## hexagonal Zr6FeGaSn [No. 174]
PET-OMat-S (machine-learned potential) results
atomic volume: 20.7 Å³ per atom